Calculated properties

(Y, W)-codoped t-HfO$_2$ (P42/nmc) with dopants on 6.25% and 3.12% of cation sites, respectively, cell and ions relaxed to zero stress, single Hf$_{29}$Y$_2$WO$_{64}$ SQS cell / r2SCAN+rVV10 (remark: not checked against measurements) / shortest pseudocubic lattice parameter 5.068 Å / second-longest pseudocubic lattice parameter 5.077 Å / pseudocubic long-axis length 5.191 Å
tetragonal (P42/nmc) Hf0.5Zr0.5O2 with Gd on 6.25% of the cation sites, Si on 3.12% of the cation sites and compensating vacancies on 1.56% of the O sites, stress-free, one quasi-random Zr15Hf14Gd2SiO63 cell / HSE06 (remark: not checked against measurements) / shortest pseudocubic lattice parameter 5.089 Å / second-longest pseudocubic lattice parameter 5.089 Å / pseudocubic long-axis length 5.174 Å
neodymium-doped ZrO$_2$, antipolar orthorhombic phase (Pbca), 6.25% of cation sites doped, 1.56% of oxygen sites vacant as compensation, coherent with the (001) plane of the polar phase at 0% biaxial strain, in its own most stable orientation, one SQS supercell (Zr$_{30}$Nd$_2$O$_{63}$) / r2SCAN (remark: not checked against measurements) / shortest pseudocubic lattice parameter 5.096 Å / second-longest pseudocubic lattice parameter 5.122 Å / pseudocubic long-axis length 5.311 Å
Ge-doped m-Hf$_{0.75}$Zr$_{0.25}$O$_2$ (P21/c), 6.25 cat% Ge, cell and ions relaxed to zero stress, single Hf$_{23}$Zr$_7$Ge$_2$O$_{64}$ SQS cell / HSE06 (remark: not checked against measurements) / shortest pseudocubic lattice parameter 5.114 Å / second-longest pseudocubic lattice parameter 5.129 Å / pseudocubic long-axis length 5.333 Å
Ce-alloyed polar Pca2₁ ZrO$_2$ with Ce on 12.5% of cation sites, coherent with the (001) plane of the polar phase at 0% biaxial strain, in its own most stable orientation, one SQS supercell (Zr$_{28}$Ce$_4$O$_{64}$) / PBEsol (remark: not checked against measurements) / shortest pseudocubic lattice parameter 5.102 Å / second-longest pseudocubic lattice parameter 5.129 Å / pseudocubic long-axis length 5.290 Å
HfO$_2$ with the monoclinic P21/c structure and dual cation substitution by Ca (6.25%) and Ta (12.5%), cell and ions relaxed to zero stress, single Hf$_{26}$Ta$_4$Ca$_2$O$_{64}$ SQS cell / LDA (remark: not checked against measurements) / shortest pseudocubic lattice parameter 5.053 Å / second-longest pseudocubic lattice parameter 5.139 Å / pseudocubic long-axis length 5.212 Å
monoclinic (P21/c) HfO2 with S on 6.25% of the anion sites, stress-free, Hf32O60S4 cell / PBEsol (remark: not checked against measurements) / shortest pseudocubic lattice parameter 5.149 Å / second-longest pseudocubic lattice parameter 5.205 Å / pseudocubic long-axis length 5.268 Å
antipolar orthorhombic (Pbca) HfO$_2$ co-doped with 9.38 cat.% Al and 9.38 cat.% V, cell and ions relaxed to zero stress, single Hf$_{26}$Al$_3$V$_3$O$_{64}$ SQS cell / PBEsol (remark: not checked against measurements) / shortest pseudocubic lattice parameter 4.942 Å / second-longest pseudocubic lattice parameter 5.024 Å / pseudocubic long-axis length 5.175 Å
Pca2₁ HfO$_2$ with 6.25% Mg on cation sites, compensated by vacancies on 3.12% of O sites, coherent with the (111) plane of the polar phase at +2% biaxial strain, in its own most stable orientation, one SQS supercell (Hf$_{30}$Mg$_2$O$_{62}$) / r2SCAN (remark: not checked against measurements) / shortest pseudocubic lattice parameter 5.079 Å / second-longest pseudocubic lattice parameter 5.123 Å / pseudocubic long-axis length 5.223 Å
Si-Ce co-doped Pbcn Hf$_{0.5}$Zr$_{0.5}$O$_2$ (3.12 cat.% Si, 3.12 cat.% Ce), cell and ions relaxed to zero stress, single Hf$_{15}$Zr$_{15}$SiCeO$_{64}$ SQS cell / PBEsol (remark: not checked against measurements) / shortest pseudocubic lattice parameter 4.949 Å / second-longest pseudocubic lattice parameter 5.177 Å / pseudocubic long-axis length 5.649 Å
aluminum-doped ZrO$_2$, antipolar orthorhombic phase (Pbca), 12.5% of cation sites doped, 3.12% of oxygen sites vacant as compensation, coherent with the (001) plane of the polar phase at 0% biaxial strain, in its own most stable orientation, one SQS supercell (Zr$_{28}$Al$_4$O$_{62}$) / LDA (remark: not checked against measurements) / shortest pseudocubic lattice parameter 4.965 Å / second-longest pseudocubic lattice parameter 4.984 Å / pseudocubic long-axis length 5.170 Å
antipolar orthorhombic (Pbca) ZrO$_2$ co-doped with 6.25 cat.% Sc and 6.25 cat.% V, cell and ions relaxed to zero stress, single Zr$_{28}$Sc$_2$V$_2$O$_{64}$ SQS cell / r2SCAN (remark: not checked against measurements) / shortest pseudocubic lattice parameter 5.014 Å / second-longest pseudocubic lattice parameter 5.077 Å / pseudocubic long-axis length 5.240 Å